Simulation summary

r²SCAN ΔSCF on r²SCAN+rVV10 geometries run on 0.5 ML O(3-fold hollow)/Mo(110)-(2×1), surface Mo atom (bonded to O and 10 Mo, and to O of the adsorbate; 1.1 Å below the adsorbate-free surface's top heavy atom) beside intact adsorbed Mo(CO)6, coverage 0.89 × 10¹⁴ cm⁻² (remark: its lab check passed, but had no case like this; at best metastable, as a reacted form is lower) finished: Mo 3d5/2 core-level binding energy relative to EF (calibrated against one experimental peak) = 228.09 eV, Mo 3d5/2 core-level shift with respect to the substrate line = 0.19 eV, initial-state contribution to the substrate-referenced molybdenum 3d5/2 binding-energy shift = 0.30 eV, final-state term of ΔEB(Mo 3d5/2) relative to the substrate peak = -0.11 eV
LDA on r²SCAN+rVV10 geometries run on substrate-free ZrO2 film 6 cation layers thick, cut parallel to the (100) plane of the non-polar Pbcn crystal, top and bottom surfaces each with 1 H2O added per 29 Å², Miller indices of the 5.0 × 5.6 × 5.2 Å cell (remark: not checked against measurements; the Pbcn crystal isn't quite a minimum) finished: E − E_ref (ref.: bulk monoclinic P21/c with isolated H2O at 0 K) = 427.5 meV per cation
rev-vdW-DF2//r²SCAN+rVV10 run on Ru(0001) (clean surface), reaction C6H13S* + H2 → HexSH + H* at a full inhibitor layer of hexanethiol (bound by HexSH → C6H13S* + ½ H2; 5.7 per nm²), A = 1.57 nm² per cell (remark: r2SCAN+rVV10 missed its lab check on layers' densities and losses; a higher saddle may lie on the way; a lower path may exist) finished: transition-state level, with the zero of energy at the separated reactants = 1.00 eV, greatest barrier out of a local minimum on the reaction path = 0.90 eV
rev-vdW-DF2 run on Ti(N(CH3)2)2Cl2 adsorbed on N/Ti-terminated TiN(100) finished: minimum adsorbate–surface Ti–N distance = 1.94 Å, nearest-neighbour distance from adsorbate Ti to surface Ti = 2.95 Å, minimum adsorbate–surface N–Ti distance = 2.22 Å, minimum adsorbate–surface Cl–Ti distance = 2.56 Å, Ti-N bond length of the adsorbed species = 2.20 Å, C-N bond length of the adsorbed species = 1.48 Å
scalar-relativistic LDA run on an isolated pair of neutral Ta and Ir atoms, lowest electronic state found, head-on collision, by centre-of-mass energy (remark: not checked against measurements; lacks spin-orbit coupling, which matters here) finished: turning-point distance for a collision energy of 1 eV = 1.639 Å, turning-point distance for a collision energy of 3 eV = 1.608 Å, turning-point distance for a collision energy of 10 eV = 1.528 Å, turning-point distance for a collision energy of 30 eV = 1.394 Å, turning-point distance for a collision energy of 100 eV = 1.191 Å
r2SCAN run on iridium (space group Fm-3m), suspended (111)-oriented film, 0.67 nm in thickness,, [10-1] transport, 3 ML slab, 300 K (remark: not checked against measurements) finished: ballistic conductance per unit width = 18.1 G₀/nm, area-normalized ballistic conductance = 2.10 ×10¹⁵ S/m², per-area ballistic conductance ratio (G/A)/(G/A)_bulk = 1.05, conductivity ratio σ/σ_bulk assuming equal, constant relaxation times = 0.817
ωB97M(2)//PBE0-D3(BJ) run on gas-phase reaction Zr(MeCp)(OtBu)3 → Zr(MeCp)(OH)(OtBu)2 + Me2C=CH2 (remark: not checked against measurements) finished: Δ‡H at 298 K (one step) = 247.7 kJ/mol
ωB97M-V without VV10//ωB97X-D3(BJ) run on gaseous B(vinyl), name: vinylboron (remark: not checked against measurements) finished: mean static electronic polarisability = 6.91 Å3
collision-limit rate theory on ωB97M-V//ωB97X-D3(BJ) run on exchange reaction ZrCl4(g) + Al(CH3)3(g) → Zr(CH3)Cl3(g) + Al(CH3)2Cl(g) (remark: not checked against measurements; no saddle was found, and the real rate may be far lower; a second search found a slower path, over a saddle) finished: upper bound on log₁₀(k∞/k_coll) at 100 °C = -0.5, upper bound on log₁₀(k∞/k_coll) at 200 °C = -0.3, upper bound on log₁₀(k∞/k_coll) at 300 °C = -0.2, upper bound on log₁₀(k∞/k_coll) at 400 °C = -0.1
rev-vdW-DF2//r²SCAN+rVV10 run on a-HfO2 with an OH site density of 6.7 sites/nm², reaction C6H15OSi* + H* → C6H16OSi at a full inhibitor layer of butyl(dimethylamino)dimethylsilane (bound by SiMe2(nBu)(NMe2) + H* → SiC6H15* + C2H7N; 2.5 per nm²), A = 1.19 nm² per cell (remark: r2SCAN+rVV10 missed its lab check on layers' densities and losses; one patch of a glass that a learned potential made; other bonds change too) finished: reaction energy after desorption of the gaseous product = 1.39 eV, energy cost of desorbing the volatile by-product = 1.20 eV
r²SCAN-D4//ωB97X-D3(BJ) run on gas-phase dissociative ionization e⁻ + HfCl3(NHtBu) → HfCl3⁺ + NHtBu + 2 e⁻ (remark: not checked against measurements) finished: thermodynamic threshold energy at 0 K = 12.14 eV
r2SCAN run on O interstitial in amorphous In-Ga-O (In:Ga = 1:1), site-averaged, Fermi level at the conduction band minimum (n-type limit), ½O2 reference (remark: a learned potential made the glass; not checked against measurements, and a related check on crystals missed) finished: E_form, charge state 0 = 0.92 eV, E_form, charge state -2 = -0.68 eV
r2SCAN run on amorphous phase of In-Ga-Zn-O with 2:3:1 cation stoichiometry, O atom (bonded to 1 In and 2 Ga; 2.45 Å from the defect) at interstitial H (charge -1; as H on metal; nearest metals Zn at 1.6 Å, Ga at 1.9 Å, Zn at 2.3 Å, Ga at 2.8 Å and Ga at 3.0 Å) (remark: not checked against measurements; a learned potential made the glass; usually not the lowest form at this charge; without the cell's charged background, about 0.2 eV higher per unit of positive charge; with the core hole its sign may differ) finished: initial-state O 1s core-level binding energy shift relative to the O average in the defect-free film = -0.15 eV, initial-state O 1s core-level binding energy shift relative to the same atom in the defect-free structure = -0.62 eV
optB88-vdW//rev-vdW-DF2 run on reaction acac* → CH3C(O)CHC(CH2)O* + H* on Si-terminated PtSi(011) (axes b < a < c), acac: acetylacetonate (remark: not checked against measurements) finished: energy of reaction with all species adsorbed separately = -0.57 eV
r²SCAN on PBEsol geometries run on tantalum disilicide (space group P6222), oxygen atoms inserted at random interstitial positions, c = 12.2/100 per lattice site (remark: the interstitials may not be on their most stable site) finished: density of states at the Fermi level = 0.29 states/(eV atom)
r²SCAN ΔSCF run on amorphous phase of In-Ga-Zn-O with 1:2:1 cation stoichiometry, O atom (neighbours Ga at 1.79 Å (which has 4 O), Zn at 1.92 Å (4 O), In at 2.13 Å (5 O); 2.84 Å from the defect) at an O vacancy holding one H (charge +1; as H on metal; the missing O was bonded to 2 In and 1 Ga; nearest metals In at 2.0 Å, In at 2.1 Å, Ga at 3.0 Å, In at 3.3 Å and Zn at 3.3 Å) (remark: not checked against measurements; a learned potential made the glass; without the cell's charged background, about 0.2 eV higher per unit of positive charge) finished: O 1s binding energy relative to the average for oxygen in the defect-free film = 0.30 eV
HSE06 run on β-silicon nitride, Pd_i, in the lowest-energy configuration along its migration path (remark: not checked against measurements) finished: relaxation volume in charge state 0 = 2.9 Å3
ωB97M-V//ωB97X-D3(BJ) run on gas-phase dissociation In(OMe)⁺ → In + OCH3⁺ (rearranged) (remark: not checked against measurements) finished: fragmentation energy at 0 K = 2.27 eV
r²SCAN+rVV10 on rescaled rev-vdW-DF2 geometries run on single phosphorus solute atom on a substitutional site 4.6 Å below the (111) surface of platinum (remark: the same calculation in rev-vdW-DF2 missed its lab check on pure metals) finished: reaction energy of P-for-Pt substitution by PH3 gas, with 3/2 H2(g) and solid Pt as by-products = -0.29 eV
B2GP-PLYP-D3(BJ)//ωB97X-D3(BJ) run on gas-phase dissociative electron attachment e⁻ + Se2 → Se⁻ + Se, parent molecule: diselenium (remark: not checked against measurements) finished: thermodynamic threshold energy at 0 K = 1.40 eV
a collision-limit estimate on ωB97M(2)//PBE0-D3(BJ) run on gas-phase reaction [MoI5]2 → 2 MoI5 (remark: not checked against measurements; a ground state's spin is unsure) finished: log10 k∞ (s⁻¹), upper bound, 200 °C = 11.7
HSE06 run on h-boron nitride, nearest-neighbor V_N–V_B pair, at the measured lattice, charge -1, spin 1/2, about C2v symmetry, nucleus: B with 3 N at 1.43 to 1.45 Å, 3.78 Å from the atom with the most spin, mean of 2 alike (remark: in a test radical the isotropic part was over 25% off the all-electron value) finished: smallest-magnitude principal value of the ¹¹B hyperfine tensor = 1.16 MHz, principal ¹¹B hyperfine coupling constant with the second-largest absolute value = 1.47 MHz, largest-magnitude principal value of the ¹¹B hyperfine tensor = 2.84 MHz, core-polarization contribution to the ¹¹B isotropic hyperfine coupling constant = -0.11 MHz
ωB97M-V//r²SCAN+rVV10 with a CCSD(T) cluster correction run on amorphous SiO2 surface bearing 4.1 OH groups per nm², reaction O-H* + O-Si(SiCl3)Cl2* → (O)2Si(SiCl3)Cl* + HCl (later ligand exchange; following O-H* + Si2Cl6 → O-Si(SiCl3)Cl2* + HCl; the grafted Si is bonded to one O of the surface; SiCl3 = trichlorosilyl), A = 1.45 nm² per surface cell (remark: r2SCAN+rVV10 missed its lab check on barriers; may be largely strain; one patch of a glass that a learned potential made) finished: forward reaction barrier, Ea,fwd = 1.78 eV, Ea,rev (from adsorbed products) = 1.08 eV
rev-vdW-DF2 on r²SCAN+rVV10 geometries run on organosilicate glass (SiCOH) with 25% of its bridges as Si-CH2-Si (Si32C16O48H32 model), reaction Si-C + HCl → Si-Cl + H-C of one molecule with one Si-C bond, one typical bond, r = 1.86 Å, θ(Si–C–X) = 107°/110°/115°, nearest neighbors of attacked Si: 2 O and 2 C, of leaving C: 2 H and 2 Si (remark: not checked against measurements; the glass is a bond-switching model) finished: initial-state energy (molecule next to the bond) referenced to the free gas and the bare glass = 0.11 eV